TiGa2(001) slab in I41/amd, 6.0 Å film
functional: DFT (PBEsol)
workfunction: 4.25 eV

Pt2AgTe3 in P-3m1, neutral Pt_i center, 36-atom cell
functional: EV93
remark: doubtful: the average over energy may be far from the value at the Fermi level itself, and can even change the other way
average DOS within approximately ±0.4 eV of the Fermi level: 0.284 states/eV per atom

ScNi, slab cut parallel to the (110) plane, about 9 Å thick, with Pt for the outermost Ni
functional: hybrid DFT (HSE06)
workfunction: 3.64 eV

SrMnTeO6 in P312
functional: DFT (r2SCAN)
hole conductivity effective mass (directional harmonic mean): 2.806 mₑ
largest local magnetic moment (spin contribution): 2.636 Bohr magnetons

Zr5NbC5(100) slab in C2/m, 14.7 Å film
functional: BLYP
average DOS within approximately ±0.2 eV of the Fermi level: 0.403 states/eV per atom

MoNi9Ga2 in P4/mmm, neutral V_Ni center (site 1 of 4), 48-atom cell
functional: r2SCAN+rVV10
average DOS within approximately ±0.4 eV of the Fermi level: 0.694 states/eV per atom

Heusler FeCo2Ge, Rh_Co center, 1 in 16
functional: DFT (PBEsol)
average DOS within approximately ±0.4 eV of the Fermi level: 1.116 states/eV per atom
electron spin polarization in an energy window around EF: -66.15 %
net spin magnetisation per cell: 42.97 Bohr magnetons
largest local magnetic moment (spin contribution): 2.754 Bohr magnetons

Ca6NiAs2(10-10) slab in P-62m, 6.8 Å film
functional: HISS
remark: doubtful: it includes the strain energy of another functional's geometry
specific surface energy: 0.47 J m-2

Ba2PtSi in Amm2
functional: DFT (PBEsol)
atomic volume: 30.0 Å³ per atom

ZrSe2 (zirconium diselenide) in P63mc, 2D slab, 3 layers
functional: DFT-LDA
cleaving energy: 0.20 J m-2

BaHBr2 in Pm
functional: DD-PBE0
computed electronic band gap: 7.10 eV

Ga3Al3AsSb5 in Pm, neutral Sb_Al center (next to 1 As and 3 Sb), 24-atom cell, from the pure elements
functional: DFT (PBEsol)
remark: doubtful
defect formation energy: 1.76 eV

Y4ScCu5(110) slab in P4/mmm, 4.8 Å film
functional: HSE12
remark: doubtful
average DOS within approximately ±0.2 eV of the Fermi level: 0.475 states/eV per atom

ordered RhIn0.2Al0.8(101) slab in P4/mmm, 8.7 Å film
functional: vdW-DF3-opt2
workfunction: 4.17 eV

MnP-type platinum silicide
functional: r2SCAN-L
average DOS within approximately ±0.4 eV of the Fermi level: 0.242 states/eV per atom

Sn3Se4(110) slab in C2/m, 7.6 Å film
functional: DFT (r2SCAN)
electron affinity (EA): 4.54 eV